Simulation summary

[PBEsol] Cd₃Hg₂Se₃Te₂ [Cm]: max. Γ phonon freq. (computed cell) = 185.0 cm⁻¹
[mBEEF] Ni₇PdSi₄ [I4̄2m]: D(E) averaged from about 0.4 eV below to about 0.4 eV above EF = 0.440 states/eV per atom
[r2SCAN] Ga₅AlP₄As₂ [P3m1], uniaxial strain ε = +1% along [112̄0]: volume per atom = 21.5 Å³/atom
[HSE06+D3(BJ)] Bi₄SSeTe₄ [Pm]: theoretical min. direct gap = 1.176 eV
[mBJ] PbSb2O6-type CaSb₂O₆, biaxial ε∥ = -4.5%, (0001) plane: theoretical min. direct gap = 5.700 eV
[MACE-MPA-0 (machine-learned potential)] La₄O [Pm3̄m]: GH = 30.27 GPa, Young's modulus E in the Hill approximation = 74.78 GPa, elastic constant C11 = 76.92 GPa, elastic constant C12 = 32.15 GPa, elastic constant C44 = 37.05 GPa, Poisson's ratio νH in the Hill approximation = 0.235
[PBEsol] WRh2Ni [I4/mmm]: bulk modulus K = 302 GPa
[MACE-MPA-0 (machine-learned potential)] K2Sn2PSb [P3m1]: GH = 12.81 GPa, Young's modulus E in the Hill approximation = 32.68 GPa, elastic constant C11 = 45.93 GPa, elastic constant C12 = 15.24 GPa, elastic constant C13 = 16.17 GPa, elastic constant C33 = 33.18 GPa
[vdW-DF3-opt1] AgAlTe₂ [P4₂/m]: bulk modulus K = 13 GPa
[PET-OMAD-S (machine-learned potential)] ordered Ba₀.₇₅Ca₀.₂₅S [Cmmm]: volume per atom = 29.6 Å³/atom
[HSE06] TiMnAu₄ [C2/m]: volume per atom = 17.0 Å³/atom
[r2SCAN] ordered GaSe₀.₇₅S₁.₂₅ [P1], biaxial ε∥ = +1.2%, (001) plane: first-shell Ga bond distance (max.) = 2.479 angstrom, strain perpendicular to the (001) plane = -1.500 %
[optPBE-vdW] antiperovskite Sr₃SnO, uniaxial strain ε = -0.8% along [001]: E_strained − E_unstrained = 0.483 meV/atom, σ_uniaxial (tensile > 0) = -0.664 GPa
[PBEsol] Ag₂CdGeSe₂S₂ [P1]: E_f = -0.31 eV atom⁻¹
[PET-OMat-S (machine-learned potential)] CsK₂Au₃ [P4/mmm]: E_f = -0.31 eV atom⁻¹
[SevenNet-0+D3(BJ) (machine-learned potential)] SnBr₂I₂ [C2/c], P = 1.5 GPa: volume per atom = 35.7 Å³/atom